Au14SbAs (space group Amm2) by DFT (r2SCAN) -> plasma energy 5.31 eV, root-mean-square Fermi velocity 8.50 ×10⁵ m/s, figure of merit ρ_0λ 15.7 ×10⁻¹⁶ Ω m², ω_p,min 4.90 eV, plasma frequency along the direction where it is highest 5.73 eV, resistivity–mean free path product along the best axis 14.1 ×10⁻¹⁶ Ω m²
TbGa (space group Cmcm, orthorhombic) by DFT (r2SCAN) -> plasma energy 3.14 eV, root-mean-square Fermi velocity 4.00 ×10⁵ m/s, figure of merit ρ_0λ 21.1 ×10⁻¹⁶ Ω m², ω_p,min 2.54 eV, plasma frequency along the direction where it is highest 3.74 eV, resistivity–mean free path product along the best axis 14.9 ×10⁻¹⁶ Ω m²
Hf6Rh5Pd (space group Immm, orthorhombic) by DFT (r2SCAN) -> plasma energy 4.61 eV, root-mean-square Fermi velocity 4.72 ×10⁵ m/s, figure of merit ρ_0λ 11.5 ×10⁻¹⁶ Ω m², ω_p,min 3.71 eV, plasma frequency along the direction where it is highest 5.87 eV, resistivity–mean free path product along the best axis 7.24 ×10⁻¹⁶ Ω m²
Sc5Sn3P (space group P63/mcm) by DFT (r2SCAN) -> plasma energy 1.44 eV, root-mean-square Fermi velocity 2.07 ×10⁵ m/s, figure of merit ρ_0λ 54.8 ×10⁻¹⁶ Ω m², ω_p,min 1.36 eV, plasma frequency along the direction where it is highest 1.59 eV, resistivity–mean free path product along the best axis 39.2 ×10⁻¹⁶ Ω m²
Sc12In3Sn (space group P4/mmm, tetragonal) by DFT (r2SCAN) -> plasma energy 2.38 eV, root-mean-square Fermi velocity 2.63 ×10⁵ m/s, figure of merit ρ_0λ 26.0 ×10⁻¹⁶ Ω m², ω_p,min 2.14 eV, plasma frequency along the direction where it is highest 2.49 eV, resistivity–mean free path product along the best axis 23.7 ×10⁻¹⁶ Ω m²
NbVRh2 (space group P4/mmm) by DFT (r2SCAN) -> plasma energy 5.02 eV, root-mean-square Fermi velocity 4.29 ×10⁵ m/s, figure of merit ρ_0λ 9.06 ×10⁻¹⁶ Ω m², ω_p,min 4.53 eV, plasma frequency along the direction where it is highest 5.24 eV, resistivity–mean free path product along the best axis 8.48 ×10⁻¹⁶ Ω m²
K2LaPaTe4 (space group P2/m) by r2SCAN+rVV10 -> plasma energy 0.67 eV, root-mean-square Fermi velocity 1.54 ×10⁵ m/s, figure of merit ρ_0λ 183 ×10⁻¹⁶ Ω m², ω_p,min 0.34 eV, plasma frequency along the direction where it is highest 0.87 eV, resistivity–mean free path product along the best axis 109 ×10⁻¹⁶ Ω m²
Fe7Al3H2 (space group Cmmm, orthorhombic) by DFT (r2SCAN) -> plasma energy 4.36 eV, root-mean-square Fermi velocity 4.10 ×10⁵ m/s, figure of merit ρ_0λ 13.4 ×10⁻¹⁶ Ω m², ω_p,min 4.00 eV, plasma frequency along the direction where it is highest 4.57 eV, resistivity–mean free path product along the best axis 12.3 ×10⁻¹⁶ Ω m²